DFT results

Calculations on C2H10CeCl3O3 in P-1 with r²SCAN+rVV10 yield a per-atom electron population of the occupied C(2p) states of 3.0, an occupied C 2p band center relative to the valence band maximum of -6.72 eV, a per-atom electron population of the occupied O(2p) states of 4.6, an occupied O 2p band center relative to the valence band maximum of -6.21 eV, a per-atom electron population of the occupied Cl(3p) states of 5.5 and an occupied Cl 3p band center relative to the valence band maximum of -3.62 eV.
With r²SCAN+U, we obtain for Co3W(PO4)6 in P1 a per-atom electron population of the occupied O(2p) states of 5.0 and an E_F-referenced center of mass of the occupied O 2p partial DOS of -3.19 eV.
With DFT (r2SCAN), we obtain for half-Heusler URhSb a per-atom electron population of the occupied Sb(5s) states of 1.4, an E_F-referenced center of mass of the occupied Sb 5s partial DOS of -9.84 eV, a per-atom electron population of the occupied Sb(5p) states of 3.3 and an E_F-referenced center of mass of the occupied Sb 5p partial DOS of -3.15 eV.
Calculations on CH5ClNO3PZn in P2_1/c with r²SCAN+rVV10 yield a per-atom electron population of the occupied Cl(3p) states of 5.7 and an occupied Cl 3p band center relative to the valence band maximum of -1.01 eV.
With DFT (r2SCAN), we obtain for CaNi5P2 in Immm a per-atom electron population of the occupied Ni(3d) states of 8.9, an E_F-referenced center of mass of the occupied Ni 3d partial DOS of -2.21 eV, a per-atom electron population of the occupied P(3p) states of 4.0 and an E_F-referenced center of mass of the occupied P 3p partial DOS of -5.35 eV.
With DFT (r2SCAN), we obtain for Y2MgPdO6 in R-3 a per-atom electron population of the occupied Y(4d) states of 1.2, an occupied Y 4d band center relative to the valence band maximum of -2.98 eV, a per-atom electron population of the occupied Pd(4d) states of 7.8, an occupied Pd 4d band center relative to the valence band maximum of -3.78 eV, a per-atom electron population of the occupied O(2p) states of 5.0 and an occupied O 2p band center relative to the valence band maximum of -2.56 eV.
Calculations on Pd4AlSn in Pnma with DFT (r2SCAN) yield a per-atom electron population of the occupied Pd(4d) states of 9.4, an E_F-referenced center of mass of the occupied Pd 4d partial DOS of -3.02 eV, a per-atom electron population of the occupied Al(3p) states of 2.0, an E_F-referenced center of mass of the occupied Al 3p partial DOS of -3.72 eV, a per-atom electron population of the occupied Sn(5s) states of 1.3 and an E_F-referenced center of mass of the occupied Sn 5s partial DOS of -8.01 eV.
Calculations on CsAgTeS3 in P2_1/c with r²SCAN+rVV10 yield a per-atom electron population of the occupied Te(5p) states of 3.1, a per-atom electron population of the occupied S(3p) states of 4.8 and an occupied S 3p band center relative to the valence band maximum of -2.13 eV.
With DFT (r2SCAN), we obtain for CaMoO4 in I41/amd a per-atom electron population of the occupied Mo(4d) states of 3.4, an occupied Mo 4d band center relative to the valence band maximum of -3.38 eV, a per-atom electron population of the occupied O(2p) states of 4.9 and an occupied O 2p band center relative to the valence band maximum of -1.62 eV.
Calculations on Y2CoZnC in P4/mmm with DFT (r2SCAN) yield a per-atom electron population of the occupied Y(4d) states of 2.3, an E_F-referenced center of mass of the occupied Y 4d partial DOS of -2.31 eV, a per-atom electron population of the occupied Co(3d) states of 7.7, an E_F-referenced center of mass of the occupied Co 3d partial DOS of -2.54 eV, a per-atom electron population of the occupied Zn(3d) states of 9.9 and an E_F-referenced center of mass of the occupied Zn 3d partial DOS of -7.40 eV.
With r²SCAN+rVV10, we obtain for Cs3ScSb2 in Ibam a per-atom electron population of the occupied Sb(5p) states of 4.5 and an occupied Sb 5p band center relative to the valence band maximum of -1.08 eV.
With DFT (r2SCAN), we obtain for CaRhBi in Pnma a per-atom electron population of the occupied Rh(4d) states of 8.7, an E_F-referenced center of mass of the occupied Rh 4d partial DOS of -1.92 eV, a per-atom electron population of the occupied Bi(6s) states of 1.7, an E_F-referenced center of mass of the occupied Bi 6s partial DOS of -11.33 eV, a per-atom electron population of the occupied Bi(6p) states of 3.8 and an E_F-referenced center of mass of the occupied Bi 6p partial DOS of -3.12 eV.
Calculations on KAg2AlF6 in R-3 with DFT (r2SCAN) yield a per-atom electron population of the occupied F(2p) states of 5.7 and an occupied F 2p band center relative to the valence band maximum of -3.42 eV.
Calculations on Gd2V2O7 in C2 with r²SCAN+U yield a per-atom electron population of the occupied O(2p) states of 4.9 and an occupied O 2p band center relative to the valence band maximum of -4.52 eV.
Calculations on CsRbTiTe3 in C2/m with r²SCAN+rVV10 yield a per-atom electron population of the occupied Cs(5p) states of 6.0, an occupied Cs 5p band center relative to the valence band maximum of -8.14 eV, a per-atom electron population of the occupied Rb(4p) states of 6.0, an occupied Rb 4p band center relative to the valence band maximum of -10.79 eV, a per-atom electron population of the occupied Ti(3d) states of 2.7 and an occupied Ti 3d band center relative to the valence band maximum of -1.46 eV.
Calculations on La2CeYN4 in P2/m with DFT (r2SCAN) yield a per-atom electron population of the occupied Ce(4f) states of 0.9, an E_F-referenced center of mass of the occupied Ce 4f partial DOS of -1.73 eV, a per-atom electron population of the occupied Y(4d) states of 1.4, an E_F-referenced center of mass of the occupied Y 4d partial DOS of -2.62 eV, a per-atom electron population of the occupied N(2p) states of 4.0 and an E_F-referenced center of mass of the occupied N 2p partial DOS of -2.63 eV.
Calculations on K2NpPuS4 in P2/m with r²SCAN+rVV10 yield a per-atom electron population of the occupied K(3p) states of 6.0, an occupied K 3p band center relative to the valence band maximum of -14.60 eV, a per-atom electron population of the occupied Np(6d) states of 1.9, a per-atom electron population of the occupied Np(5f) states of 4.2, an occupied Np 5f band center relative to the valence band maximum of -0.75 eV and a per-atom electron population of the occupied Pu(6d) states of 2.0.
With DFT (r2SCAN), we obtain for Ca2Mn7P4 in Pmn2_1 a per-atom electron population of the occupied Mn(3d) states of 5.7, an E_F-referenced center of mass of the occupied Mn 3d partial DOS of -3.04 eV, a per-atom electron population of the occupied P(3p) states of 4.3 and an E_F-referenced center of mass of the occupied P 3p partial DOS of -4.40 eV.
With DFT (r2SCAN), we obtain for ZnIn4Ga3 in C2/m a per-atom electron population of the occupied Ga(4s) states of 1.2, an E_F-referenced center of mass of the occupied Ga 4s partial DOS of -5.97 eV, a per-atom electron population of the occupied Ga(4p) states of 2.2 and an E_F-referenced center of mass of the occupied Ga 4p partial DOS of -3.92 eV.
With DFT (r2SCAN), we obtain for Zr5Ga2Ge in I4/mcm a per-atom electron population of the occupied Zr(4d) states of 3.0, an E_F-referenced center of mass of the occupied Zr 4d partial DOS of -1.60 eV, a per-atom electron population of the occupied Ga(4s) states of 1.1, an E_F-referenced center of mass of the occupied Ga 4s partial DOS of -6.65 eV, a per-atom electron population of the occupied Ga(4p) states of 2.4 and an E_F-referenced center of mass of the occupied Ga 4p partial DOS of -2.18 eV.
With r²SCAN+U+rVV10, we obtain for RbTlMn2Br6 in C2/c a per-atom electron population of the occupied Rb(4p) states of 6.0, an occupied Rb 4p band center relative to the valence band maximum of -10.09 eV, a per-atom electron population of the occupied Tl(6s) states of 2.0, an occupied Tl 6s band center relative to the valence band maximum of -3.44 eV, a per-atom electron population of the occupied Tl(6p) states of 0.9 and a per-atom electron population of the occupied Mn(3d) states of 5.2.
Calculations on Pd5CuIn2 in Pbam with DFT (r2SCAN) yield a per-atom electron population of the occupied Pd(4d) states of 9.4, an E_F-referenced center of mass of the occupied Pd 4d partial DOS of -2.64 eV, a per-atom electron population of the occupied Cu(3d) states of 9.8, an E_F-referenced center of mass of the occupied Cu 3d partial DOS of -2.12 eV, a per-atom electron population of the occupied In(5s) states of 1.1 and an E_F-referenced center of mass of the occupied In 5s partial DOS of -6.06 eV.
Calculations on Sr2IrNbO6 in Fm-3m with DFT (r2SCAN) yield a per-atom electron population of the occupied Ir(5d) states of 7.0, an occupied Ir 5d band center relative to the valence band maximum of -3.14 eV, a per-atom electron population of the occupied Nb(4d) states of 2.7, an occupied Nb 4d band center relative to the valence band maximum of -5.82 eV, a per-atom electron population of the occupied O(2p) states of 5.1 and an occupied O 2p band center relative to the valence band maximum of -4.72 eV.
Calculations on SnGe3Se4 in Pmn21 with r²SCAN+rVV10 yield a per-atom electron population of the occupied Se(4p) states of 4.4 and an occupied Se 4p band center relative to the valence band maximum of -3.31 eV.
With DFT (r2SCAN), we obtain for LaIr2Ga5 in Immm a per-atom electron population of the occupied La(5d) states of 2.0, an E_F-referenced center of mass of the occupied La 5d partial DOS of -2.61 eV, a per-atom electron population of the occupied La(4f) states of 0.2, an E_F-referenced center of mass of the occupied La 4f partial DOS of -1.46 eV, a per-atom electron population of the occupied Ir(5d) states of 8.1 and an E_F-referenced center of mass of the occupied Ir 5d partial DOS of -3.03 eV.
With DFT (r2SCAN), we obtain for Ti10AuSb5 in I422 a per-atom electron population of the occupied Ti(3d) states of 3.0, an E_F-referenced center of mass of the occupied Ti 3d partial DOS of -1.48 eV, a per-atom electron population of the occupied Au(5d) states of 9.5, an E_F-referenced center of mass of the occupied Au 5d partial DOS of -5.70 eV, a per-atom electron population of the occupied Sb(5s) states of 1.5 and an E_F-referenced center of mass of the occupied Sb 5s partial DOS of -10.60 eV.
With DFT (r2SCAN), we obtain for LaNiPt in P-6m2 a per-atom electron population of the occupied La(5d) states of 2.1, an E_F-referenced center of mass of the occupied La 5d partial DOS of -2.96 eV, a per-atom electron population of the occupied La(4f) states of 0.2, an E_F-referenced center of mass of the occupied La 4f partial DOS of -2.37 eV, a per-atom electron population of the occupied Ni(3d) states of 8.8 and an E_F-referenced center of mass of the occupied Ni 3d partial DOS of -1.88 eV.
Calculations on Sc12NiIn3 in P4/mmm with DFT (r2SCAN) yield a per-atom electron population of the occupied In(5p) states of 2.9 and an E_F-referenced center of mass of the occupied In 5p partial DOS of -1.87 eV.
Calculations on Lu3Rh9Sn3Si2 in P-62m with DFT (r2SCAN) yield a per-atom electron population of the occupied Sn(5s) states of 1.3, an E_F-referenced center of mass of the occupied Sn 5s partial DOS of -8.64 eV, a per-atom electron population of the occupied Sn(5p) states of 2.6, an E_F-referenced center of mass of the occupied Sn 5p partial DOS of -3.96 eV, a per-atom electron population of the occupied Si(3p) states of 2.7 and an E_F-referenced center of mass of the occupied Si 3p partial DOS of -4.70 eV.
Calculations on Mn3OF5 in P-1 with r²SCAN+U yield a per-atom electron population of the occupied Mn(3d) states of 5.0, an occupied Mn 3d band center relative to the valence band maximum of -2.70 eV, a per-atom electron population of the occupied O(2p) states of 5.1, an occupied O 2p band center relative to the valence band maximum of -2.88 eV, a per-atom electron population of the occupied F(2p) states of 5.7 and an occupied F 2p band center relative to the valence band maximum of -5.11 eV.
Calculations on Pt3Cu2Ag in P-3m1 with DFT (r2SCAN) yield a per-atom electron population of the occupied Pt(5d) states of 9.1, an E_F-referenced center of mass of the occupied Pt 5d partial DOS of -3.27 eV, a per-atom electron population of the occupied Cu(3d) states of 9.8, an E_F-referenced center of mass of the occupied Cu 3d partial DOS of -2.27 eV, a per-atom electron population of the occupied Ag(4d) states of 9.9 and an E_F-referenced center of mass of the occupied Ag 4d partial DOS of -4.67 eV.
Calculations on K2TcBr2F4 in C2/m with DFT (r2SCAN) yield a per-atom electron population of the occupied F(2p) states of 5.6 and an occupied F 2p band center relative to the valence band maximum of -3.97 eV.